First-principles data

tetragonal Ir2 Sr1 Ta2 (I4/mmm, No. 139) / DFT (r2SCAN) / misfit strain for the best symmetry-preserving match to diamond(001): 12.7 % / minimal coincident interface area with diamond(001) within 2% mismatch: 82 Å² / misfit strain for the best simple symmetry-preserving match to diamond(001): 12.7 % / in-plane strain ε at the optimal simple epitaxial match with diamond(001): 12.7 %